Within r²SCAN+U, the manganese zirconium fluoride Mn2ZrF8 [C2/m, #12] is found to have a volume per atom of 13 A^3/atom. the yttrium molybdenum ruthenium boride Y2MoRu5B2 [P4/mbm, #127] was studied in r²SCAN, where its unscreened plasma energy of the conduction electrons equals 3.56 eV, its minimum unscreened plasma energy over polarizations equals 2.83 eV, its energy of the lowest-lying plasmon equals 13.43 eV, its solar-weighted absorptance of an optically thick sample equals 43 %, its daylight transmission at 10 nm thickness equals 13 % and its width of the hyperbolic frequency range equals 0.00 eV. the potassium zinc tin fluoride K2ZnSnF6 [R-3, #148] was studied in r²SCAN shifted to the HSE06 gap, where its direct-transition absorption onset at α = 1 × 10⁴ cm⁻¹ equals 4.91 eV, its theoretical energy difference ΔE (absorption onset minus band gap) equals 0.54 eV, its direct-transition absorption onset at α = 10 × 10⁴ cm⁻¹ equals 4.91 eV, its α_dir(589 nm) equals 0.00 per μm and its ideal solar cell efficiency for a 0.5 μm thick absorber with direct absorption only equals 0.0 %. the titanium bismuth selenide Ti2BiSe [P21/c, #14] was studied in r²SCAN, where its average Bader volume of Ti equals 12.2 Å^3, its average Bader volume of Bi equals 32.7 Å^3 and its average Bader volume of Se equals 25.3 Å^3. Within r²SCAN, CaCu5-type YFe5 is found to have a width of the hyperbolic frequency range of 0.00 eV and a mean interband ε″ (800–2500 nm) of 34. the potassium copper telluride K3CuTe2 [R-3c, #167] was studied in r²SCAN+rVV10 shifted to the HSE06 gap, where its direct-transition absorption onset at α = 1 × 10⁴ cm⁻¹ equals 3.70 eV, its theoretical energy difference ΔE (absorption onset minus band gap) equals 0.78 eV, its direct-transition absorption onset at α = 10 × 10⁴ cm⁻¹ equals 3.86 eV, its α_dir(589 nm) equals 0.00 per μm and its ideal solar cell efficiency for a 0.5 μm thick absorber with direct absorption only equals 0.8 %. MgIr2Al3 intermetallic [Cmmm, #65] was studied in r²SCAN, where its PDOS(E_F) of iridium 5d orbitals per eV per atom of Ir equals 0.24 and its PDOS(E_F) of aluminum 3p orbitals per eV per atom of Al equals 0.20. the rubidium potassium palladium fluoride RbK2PdF5 [P4/mbm, #127] was studied in r²SCAN, where its average electron effective mass equals 34.00 mₑ. Within r²SCAN+rVV10, Cs4InAsCl12 [P4/mmm] is found to have an average electron effective mass of 1.60 mₑ. Ca2Pd2Bi [Immm] was studied in r²SCAN, where its second-order elastic constant C11 equals 121 GPa, its second-order elastic constant C12 equals 86.6 GPa, its second-order elastic constant C13 equals 31.8 GPa, its second-order elastic constant C22 equals 91.7 GPa, its second-order elastic constant C23 equals 34.8 GPa and its second-order elastic constant C33 equals 98.1 GPa. Pa5Zr intermetallic [C2/m, #12] was studied in r²SCAN, where its volume per atom equals 24 A^3/atom. C26H38N4NiO4 [P-1, #2] was studied in r²SCAN+rVV10, where its energy separation between the spin-up and spin-down valence band maxima equals 0.17 eV and its conduction band edge splitting ΔE_c between spin channels equals 0.02 eV.